Calculated properties

crystal, symmetry, system, method, remark, result
Ge1 Li4 S8 Si1 Zn2, "C2, monoclinic", -, HSE06, doubtful: it includes the strain energy of another functional's geometry, mixing energy relative to Li₂ZnSiS₄ and Li₂ZnGeS₄ in the I4̄ structure 0.598 meV/atom
Au1 Ni3 O1, "Pm3̄m, cubic", "neutral missing Au atom (V_Au), supercell size: 35 atoms", r²SCAN, -, density of states N(E) averaged over approximately EF ± 0.4 eV 1.293 states/eV per atom
C2 Ga1 Se1 Ti4(112̄0) slab, "P6̄m2, hexagonal", 6.3 Å slab, PBEsol, -, density of states N(E) averaged over approximately EF ± 0.2 eV 0.609 states/eV per atom
HfZr2O, Pnna, "neutral Zr interstitial, 32-atom cell, from the pure elements", LDA, doubtful: it includes the strain energy of another functional's geometry, defect formation energy 2.93 eV
S8 Sn3 Ta1, "P3̄m1, trigonal", "neutral missing Sn atom (V_Sn) (site 2 of 2), 36-atom supercell, elemental reference states", r²SCAN, doubtful: it includes the strain energy of another functional's geometry, defect formation energy 6.52 eV
F6 Li1 Pd1 Rb1, "P312, trigonal", -, PBEsol, -, formation energy from the elements -2.11 eV atom⁻¹
Ga1 In3 Se3 Te1, "Pm, monoclinic", -, HSE06+D3(BJ), -, calculated min. direct gap 1.211 eV; harmonic average of the effective mass of holes over crystal directions 0.257 m_e
GeSi4C5, C2, "Sn substituting for Ge, 1 in 4", MS2, -, calculated widest band gap in the vicinity of the Fermi level 1.142 eV; calculated HOMO-LUMO gap 1.142 eV
Cs1 F2, "I4/mmm, tetragonal", -, BEEF-vdW, -, density of states N(E) averaged over approximately EF ± 0.4 eV 0.597 states/eV per atom
Ga2 Ge1 Pd8(001) slab, "Immm, orthorhombic", 11.4 Å slab, PBEsol, -, density of states N(E) averaged over approximately EF ± 0.2 eV 0.469 states/eV per atom
Cd1 H3 I3 S1, "P1, triclinic", "nanosheet, 4 layers thick", r2SCAN+D3(BJ), -, harmonic average of the effective mass of holes over crystal directions 1.506 m_e
Al1 Fe8, "I4/mmm, tetragonal", "Co incorporated on the Fe sublattice (Co_Fe) (next to 1 Al and 13 Fe), 1-in-24 replacement", HSEsol, -, density of states N(E) averaged over approximately EF ± 0.4 eV 0.378 states/eV per atom; spin polarization around the Fermi energy -44.53 %; M_tot per cell 66.2 Bohr magnetons; maximum local spin moment 3.033 Bohr magnetons
Ni4Au2Sn7, C2/m, "(100) surface, 13.2 Å film", r2SCAN+rVV10, -, surface energy γ 1.13 J/m²
Ag2 Br2 Cl3 Cs3(100) slab, "I4/mmm, tetragonal", 5.1 Å slab, HSE06, -, surface energy γ 0.10 J/m²
Cl1 Ni1 O3 Sr2, "P4/nmm, tetragonal", -, PBEsol, -, magnetic moment 0.13 μ_B/atom
Ag2 Ba5 Sn1, "Fmmm, orthorhombic", "neutral missing Sn atom (V_Sn), supercell size: 32 atoms", HISS, -, density of states N(E) averaged over approximately EF ± 0.4 eV 0.758 states/eV per atom
V2Se3, C2/m, -, PBEsol+DMFT, -, maximum long-time d-shell magnetic moment in the paramagnetic phase 0.278 Bohr magnetons; highest instantaneous on-site magnetic moment of the d electrons 1.873 Bohr magnetons
Cd1 La1 Pd1(101̄0) slab, "P6̄2m, hexagonal", 13.2 Å slab, vdW-DF-cx, doubtful: it includes the strain energy of another functional's geometry, surface energy γ 1.45 J/m²
F6 Ga1 In1, "P3̄1c, trigonal", "neutral missing F atom (V_F), 48-atom supercell, elemental reference states", optB88-vdW, doubtful: it includes the strain energy of another functional's geometry, defect formation energy 4.87 eV
Ge1 Ni2, "P6̄2m, hexagonal", "Al incorporated on the Ge sublattice (Al_Ge) (site 1 of 2), 1-in-9 replacement", HSE06, doubtful: it relaxed to a cell whose proportions differ from the given one's by over 8%, density of states N(E) averaged over approximately EF ± 0.4 eV 0.267 states/eV per atom
Gd1 Si1(010) slab, "Pnma, orthorhombic", 3.8 Å slab, PBEsol+SOC, -, surface energy γ 1.32 J/m²
As1 La2 Pd1, "Cmcm, orthorhombic", -, vdW-DF-cx, -, density of states N(E) averaged over approximately EF ± 0.2 eV 0.641 states/eV per atom
Ag1 In1 Y4(110) slab, "P4/mmm, tetragonal", 7.5 Å slab, PBEsol, -, density of states N(E) averaged over approximately EF ± 0.2 eV 1.112 states/eV per atom
Ca2 Sn1 Te3, "Immm, orthorhombic", "Bi incorporated on the Sn sublattice (Bi_Sn), 20% Bi doping", PBEsol, -, unit-cell parameter a 4.462 angstrom; unit cell dimension c 13.40 angstrom; change in average atomic volume 0.372 %
Ba2 Bi3 O2 Sr4(101) slab, "I4/mmm, tetragonal", 14.9 Å slab, PBEsol, -, surface energy γ 0.55 J/m²
Co4 Ge6 Hf1, "I4̄2m, tetragonal", -, r²SCAN, -, unit-cell parameter a 6.142 angstrom; unit cell dimension c 8.530 angstrom
Hf1 Sn1 Zr1, "Pnma, orthorhombic", -, HSE12s, -, density of states N(E) averaged over approximately EF ± 0.4 eV 0.656 states/eV per atom
CaCuBi, P4/nmm, "(001) surface, 13.8 Å film", SevenNet-l3i5 (machine-learned potential), -, surface energy γ 0.19 J/m²
Fe5 Ir1(010) slab, "Cmmm, orthorhombic", 17.3 Å slab, r²SCAN, -, density of states N(E) averaged over approximately EF ± 0.2 eV 0.535 states/eV per atom; spin polarization around the Fermi energy -49.33 %; maximum local spin moment 3.316 Bohr magnetons
Mn2 Ni1 O8, "P3̄, trigonal", "nanosheet, number of layers: 1", HISS, -, maximum local spin moment 1.673 Bohr magnetons
Ta1 Te5, "Cmcm, orthorhombic", -, r2SCAN+D3(BJ), -, density of states N(E) averaged over approximately EF ± 0.4 eV 0.424 states/eV per atom
Cu2 Ni1 O4 Sn1, "P2/m, monoclinic", -, BEEF-vdW, -, maximum local spin moment 1.536 Bohr magnetons